According to r²SCAN+rVV10, a rearranged form of fluorinated α-Al2O3(1-102), with terminal F and bridging F, after adsorbing 4.9 HF per nm² (1.22 nm² cell) (remark: a rebuilt layer, which a real surface needn't reach) has a mean Bader charge (added H bonded to 1 O) of 0.65 e and a mean H-O bond length (added H bonded to 1 O) of 0.973 Å. According to r²SCAN, an O atom (bonded to 2 Ga and 1 Zn; 3.31 Å from the defect) at an O vacancy holding two H (charge 0; as two H on metals; the missing O was bonded to 2 Ga and 2 Zn; nearest metals Ga at 2.2 Å, Ga at 2.4 Å, Zn at 2.5 Å, Zn at 2.6 Å and Ga at 3.6 Å) in amorphous Ga-Zn oxide (Ga:Zn = 2:1) (remark: not checked against measurements; a learned potential made the glass; with the core hole its sign may differ) has an initial-state O 1s binding-energy shift (relative to its element's mean in the defect-free film) of 0.18 eV and an initial-state O 1s binding-energy shift (relative to the same atom without the defect) of 0.21 eV. At the ωB97M-V/C-PCM//B3LYP-D4 level, the aqueous cleavage of the Zn-O bond of Zn(OH)(H2O)2-OIn(OH)2(H2O) (a cluster model of an oxide of In, Ga, Zn or Sn, such as IGZO or ITO) by water (3 further explicit waters, in pure water, hydrolysis) (remark: this method missed its lab check; the change with temperature is unreliable; the metal has fewer neighbors than in many solids, so may react far more easily than its film; the metal may hold too few waters; ωB97M-V's barriers on metals are below measured ones; forms with a further bridge, which can be much lower, were left out) shows a log10 of the Eyring rate per bond in s⁻¹ (80 °C, in pure water) of 6.8 and a log10 of the Eyring rate per bond in s⁻¹ (160 °C, in pure water) of 7.8. According to r²SCAN, an O atom (neighbours Ga at 1.85 Å (which has 4 O), Ga at 1.89 Å (4 O), Ga at 1.98 Å (5 O), In at 2.49 Å (6 O); 2.43 Å from the defect) at an O vacancy (charge +2; the missing O was bonded to 1 In, 2 Ga and 1 Zn; nearest metals In at 2.0 Å, Ga at 2.3 Å, Zn at 2.4 Å, Ga at 2.4 Å and In at 2.7 Å) in amorphous oxide with a metal composition of In:Ga:Zn = 1:3:2 (remark: not checked against measurements; a learned potential made the glass; includes a lasting rearrangement of the glass; without the cell's charged background, about 0.2 eV higher per unit of positive charge; with the core hole its sign may differ) has an initial-state O 1s binding-energy shift (relative to its element's mean in the defect-free film) of 0.78 eV and an initial-state O 1s binding-energy shift (relative to the same atom without the defect) of 0.74 eV. At the r²SCAN+rVV10//rev-vdW-DF2 level, SiH2CH3 adsorbed on the CH3-precovered Si-terminated CoSi2(111) surface (5.4 CH3/nm²) (1.12 nm² cell) (remark: the same calculation in rev-vdW-DF2 missed its lab check on clean surfaces; the surface itself rearranges) shows a formation energy (against CH4(g), SiH4(g) and H2(g)) of -0.56 eV and a change in adsorption energy from the clean surface (positive if weaker) of 0.18 eV. According to HISS + one-dimensional multiphonon theory with HSE06 coupling, Ag substituting for Zr (Ag_{Zr}) in monoclinic zirconium dioxide (net spin 1 μB at charge +2 and 0 μB at charge +1, in a metastable form at charge +1) (remark: the same atoms are lower as another defect; the host also self-traps holes; such values missed their lab check badly, and real capture can be far faster) has a direct multiphonon capture cross-section at 300 K (hole capture at charge +1) of 1.7e-18 cm². At the r²SCAN + T-matrix level, Ni in an interstitial position (Ni_{i}) in cubic boron nitride (charge +2, 2 unpaired electrons) (remark: not checked against measurements; the defect's scattering is probably a little low; a charged defect's resonance can depend on the cell's size; leaves out scattering by the defect's spin or reorientation; rough, as a distortion around the defect is nearly unstable) shows a lowest resonant phonon-scattering frequency (sharp or broad, from the scattering phase shifts) of 5.0 THz. At the r²SCAN level, vacancy-assisted K migration in Ta2C (tantalum hemicarbide) (space group P-3m1) (on Ta's site, paired with a vacancy of Ta) (remark: not checked against measurements; activation energies built on it missed their lab check) shows a migration barrier (within the (001) plane) of 5.11 eV, a upper bound on the migration barrier (in all three dimensions) of 7.83 eV and a top of the highest hop in which the guest moves (above the lowest guest-vacancy pair) of 2.96 eV. At the r²SCAN+rVV10 level, the band of the C-H stretch of CH3 bonded to two Ru (the higher in wavenumber of 2 such; one mode per cell) at the reacting site after the step AlMe3 → AlMe2* + Me* on bare ruthenium (0001) substrate (1.0 nm² cell) (remark: such values missed their lab check in r2SCAN+rVV10; the product may have lower forms) shows a harmonic wavenumber of 2973 cm-1, an anharmonic wavenumber (Morse estimate) of 2836 cm-1 and a harmonic wavenumber with D in place of H of 2155 cm-1. According to r²SCAN+rVV10, layered hexagonal ZnO with Zr donors on 4.17% of the cation sublattice and compensating metal-site vacancies on 4.17% of it, flat layers imposed (stress-free, one quasi-random Zn44Zr2O48 cell) (remark: not checked against measurements) has an energy relative to the wurtzite phase of 73.6 meV per formula unit. At the r²SCAN level, interstitial O atom in the vicinity of the SiO2/Si3N4 interface (1.4 Å into the amorphous Si3N4 from interface 2, bonded to 2 Si at charge +2, bonded to 2 Si at charge -2, Fermi level at the VBM of amorphous Si3N4, against O2 molecules) (remark: one site in one model; not checked against measurements) shows a formation energy (charge 0) of -0.12 eV. At the DD-PBE0 on HSE06 geometries level, Br substituting for O (Br_{O}) in beta-gallium(III) oxide (charge +2, spin 1/2, on the O site with 3 Ga at a mean 1.91 Å, about C1 symmetry, nucleus: O with 3 Ga at 1.93 to 2.16 Å, with the most spin) (remark: this charge is never the stable one) shows an isotropic ¹⁷O hyperfine coupling a of -74.2 MHz, an axial ¹⁷O hyperfine coupling b (A∥ = a + 2b) of -104 MHz, a quadrupole coupling eQVzz/h of ¹⁷O of -9.60 MHz and a net spin on the atom (in its Voronoi cell) of 0.656 electrons. According to TASK on r²SCAN geometries, Si3Ge (P-4m2) with P on 0.521% of the Si sites (1.9×10²⁰ cm⁻³) (ordered alloy, periodic array of neutral dopants, site beside 4 Si, at the undoped r2SCAN lattice, site symmetry -42m, no spin-orbit coupling) (remark: not checked against measurements; another form is close in energy, and other methods may prefer it) has a band velocity relative to the undoped band's (corrected for the array's band folding, at the Fermi surface) of 1, a spectral weight kept by the unfolded band (at the Fermi surface) of 99 %, a share of the band on P (at the Fermi surface) of 0.8 % and a share of the band on the replaced atom before doping (at the Fermi surface) of 0.2 %. At the harmonic transition-state theory on optB88-vdW//rev-vdW-DF2 level, the reaction RhCl(CO)2* → Rh(CO)2* + Cl* on Si-terminated MnP-type RhSi(011) (axes b < a < c) precovered with 7.6 I per nm² (1.58 nm² cell) (remark: the same calculation in rev-vdW-DF2 missed its lab check on clean surfaces' barriers; any barrier to entering the layer is left out; the saddle is mainly another motion than the bond's breaking; may be too fast, as any rise to the separated fragments isn't counted) shows a log10 of the reaction probability per collision from the gas (300 °C, if the layer doesn't block it) of -3.8. At the transition-state theory on rev-vdW-DF2//r²SCAN+rVV10 level, the etch step (*N)2(*NH)SiF + HF(g) + HF(g) → (*N)(*NH)SiF2 + *NH + HF(g) (HF breaking the Si-N back bond (to *N), with a second HF as the proton's relay) on β-Si3N4(0001) with 6.0 F and 6.0 NH per nm² (1.50 nm² cell) (remark: r2SCAN+rVV10 missed its lab check on barriers; the saddle may be that of another motion) shows a log10 of the rate constant of crossing the barrier in s⁻¹ (from the adsorbed state, 25 °C) of -3.5, a log10 of the rate constant of crossing the barrier in s⁻¹ (from the adsorbed state, 250 °C) of 2.9 and a log10 of the rate constant of crossing the barrier in s⁻¹ (from the adsorbed state, 600 °C) of 6.3. At the r²SCAN on HSE06 geometries level, Zr substituting for Al paired with B substituting for Al (Zr_{Al}–B_{Al}) in w-aluminum nitride (charge 0, spin 1/2, about C1 symmetry, nucleus: Al with 4 N at 1.89 to 1.91 Å, 5.31 Å from the atom with the most spin) (remark: the isotropic part lacks core polarization) shows an isotropic ²⁷Al hyperfine coupling a of 16.6 MHz and an axial ²⁷Al hyperfine coupling b (A∥ = a + 2b) of 0.89 MHz. According to PBEsol ΔSCF on r²SCAN+rVV10 geometries, an N atom (in C2H6N; bonded to 2 C, and to 2 Cu of the surface; one of 2 alike) of the adsorbed product of the step Ti(NMe2)3* → Ti(NMe2)2* + NMe2* (earlier: Ti(NMe2)4 dissociates at its bond to NMe2) on bare Cu(111) slab (coverage 1.14 per nm²) (remark: its lab check passed, but had no case like this; the product may have lower forms) has a core-level N 1s binding energy (from the Fermi level, calibrated to one measured line) of 397.96 eV. At the optB88-vdW on rev-vdW-DF2 geometries level, an ordered monolayer of the carboxylic acid C7HF5O2 (R-COOH → RCOO* + H*, R = pentafluorophenyl, H* on a surface anion) on rutile TiO2, clean (110) surface (remark: this kind of calculation missed its lab check; sensitive to the slab's thickness) shows a packing density with the lowest energy per molecule (out of 2.09, 2.61 and 3.49) of 2.09 molecules/nm². At the r²SCAN level, Ru on Pt's site at the coherent twin boundary on (111) in Pt (platinum) (space group Fm-3m) (remark: this method missed its lab check) shows a change in the fault energy per 1% of sites (estimated for a dilute random solution) of -1.1 mJ/m². At the r²SCAN+rVV10//rev-vdW-DF2 level, the reaction Al(CH3)2Cl* → Al(CH3)2* + Cl* on Al-terminated θ-CuAl2(001) precovered with 2.2 dmap per nm² (1.83 nm² cell, dmap: 1-dimethylamino-2-propoxide) (remark: the same calculation in rev-vdW-DF2 missed its lab check on clean surfaces' barriers; the surface itself rearranges; getting through the layer probably has a higher barrier; it binds differently on the clean surface; the clean surface's cell may differ in width) shows an energy of the transition state less that on the clean surface, both relative to the gas of 0.07 eV. At the rev-vdW-DF2 with HSE06 band edges level, Ca substituting for Ge (Ca_{Ge}) in cristobalite-like germanium diselenide (space group I-42d) (with the pure elements as reservoirs) (remark: not converged with the cell's size; not checked against measurements) shows a formation energy with Fermi level in mid gap of -1.37 eV and a most stable charge with Fermi level in mid gap of 0.00 e. According to LDA, a (100)-oriented anatase TiO2/ZrO2 superlattice (2 and 2 cation planes in turn, stress-free, space group Pc, the ideal anatase cell's axes) (remark: not checked against measurements; its symmetry isn't settled) has a lattice constant a of 3.833 Å, a lattice constant b of 3.880 Å, a lattice constant c of 10.113 Å, a volume per formula unit of 37.61 Å³ and a largest deviation of a cell angle from 90° of 0.1 degrees. According to r²SCAN, Na substituting for Cu paired with Cl substituting for O (Na_{Cu}–Cl_{O}) in Cu2O (copper(I) oxide) (space group Pn-3m) (charge +1, atom: Cl with 3 Cu at 2.11 to 2.18 Å and 1 Na at 2.51 Å, part of the defect) has a Bader charge of Cl (ground state) of -0.57 e. According to r²SCAN, cleavage on the (01-12) plane of Sc (scandium) (space group P6_3/mmc) (cut between atomic planes 1.29 Å apart) (remark: a lower, probably false magnetic state was set aside) has a rigid separation energy (at a rigid opening of 0.15 Å) of 0.035 J/m², a rigid separation energy (at a rigid opening of 0.3 Å) of 0.125 J/m², a rigid separation energy (at a rigid opening of 0.45 Å) of 0.250 J/m², a rigid separation energy (at a rigid opening of 0.6 Å) of 0.398 J/m², a rigid separation energy (at a rigid opening of 0.8 Å) of 0.614 J/m² and a rigid separation energy (at a rigid opening of 1.01 Å) of 0.855 J/m². According to HSE, H_i point defect near the interface of a-La2O3 on a-HfO2 (0.7 Å into the amorphous La2O3 from interface 1, bonded to 1 O at charge +1, bonded to 1 Hf + 2 La at charge -1, Fermi level at the VBM of amorphous La2O3, against H2 molecules) (remark: one site in one model; not converged with the cell's size; not checked against measurements) has a formation energy (charge -1) of 3.39 eV. According to ωB97M-V/SMD//B3LYP-D4, the aqueous cleavage of the Si-P bond of Si(OH)3-PH2 (a cluster model of phosphorus-doped silicon) by HF (3 further explicit waters, etchant at 1 mol/L, an alternative to the lowest path found, direct path with no adduct) (remark: this method missed its lab check) has a Gibbs energy barrier at 25 °C (largest rise from the reactants or any minimum reached first) of 80.5 kJ/mol. At the r²SCAN with a full core hole level, an O atom (neighbours Zn at 2.02 Å (which has 5 O), Zn at 2.13 Å (5 O), In at 2.17 Å (5 O), In at 2.19 Å (5 O); 2.45 Å from the defect) at an O vacancy (charge 0; the missing O was bonded to 2 In and 3 Zn; nearest metals Zn at 2.0 Å, In at 2.0 Å, Zn at 2.1 Å, In at 2.2 Å and Zn at 2.5 Å) in amorphous oxide of In and Zn in the atomic ratio 1:2 (1 eV broadening, energy scale calibrated to ZnO's measured peak) (remark: not checked against measurements; a learned potential made the glass; it may ionize in a larger cell) shows a peak cross-section of the O K-edge absorption (1st of 2 peaks) of 1.03 Mb and a peak cross-section of the O K-edge absorption (2nd of 2 peaks) of 0.72 Mb. According to r²SCAN, Al- and H-doped o-HfO2 (Pca2₁), Al on 3.12% of cation sites and H on 1.56% of anion sites (stress-free, one quasi-random Hf31AlO63H cell, single domain, axis 1 the long one and 3 along the polarization as counted from fluorite) (remark: not checked against measurements) has an elastic constant C44 of 96 GPa, an elastic constant C55 of 86 GPa and an elastic constant C66 of 131 GPa. According to r²SCAN, Hf_Zr substitutional defect in amorphous ZrB2 (mean over sites) (remark: not checked against measurements; a learned potential made the glass) has a substitution energy (against bulk Hf and bulk Zr) of 0.09 eV. At the GGA-PBEsol level, W diffusion along the coincidence interface of Ru(0001) with N-terminated TiN(111) (matched at 16:13 surface cells, rotated by 13.9°, TiN strained by 0.3% and 0.3%) (remark: the same calculation in r2SCAN missed its lab check; an idealized interface) shows an activation energy including any defect formation (along [2-1-10]) of 4.01 eV, an activation energy including any defect formation (along [01-10]) of 4.01 eV, an activation energy in the easiest direction minus the bulk's of -1.55 eV and an activation energy in the easiest direction minus the bulk's, plus the segregation energy of -2.63 eV. At the r²SCAN+rVV10//rev-vdW-DF2 level, the splitting of surface-bound CH3CH2OH into surface-bound CH3CHOH and H on the molybdenum (110) surface already carrying 2.3 ethylcyclopentadienyl ligands per square nanometer (1.75 nm² cell) (remark: the same calculation in rev-vdW-DF2 missed its lab check on clean surfaces' barriers) shows an activation barrier from the adsorbed reactant of 0.80 eV, a reverse activation barrier from the separately adsorbed products of 1.51 eV and an energy of the transition state relative to the gas-phase reactant of 0.25 eV. According to LAK with a full core hole on r²SCAN geometries, an O atom (neighbours Ga at 1.84 Å (which has 4 O), Ga at 1.84 Å (4 O), Ga at 1.89 Å (5 O)) in amorphous oxide of In and Ga in the atomic ratio 1:2 (defect-free, quenched sample 3, 1 eV broadening, energy scale calibrated to ZnO's measured peak) (remark: such values missed their lab check; a learned potential made the glass) has an onset of the O K-edge absorption (where the cross-section reaches 0.25 Mb) of 533.37 eV, a centroid of the O K-edge absorption (over 528 to 548 eV) of 538.85 eV, a peak energy of the O K-edge absorption (1st of 2 peaks) of 535.8 eV and a peak energy of the O K-edge absorption (2nd of 2 peaks) of 545.8 eV.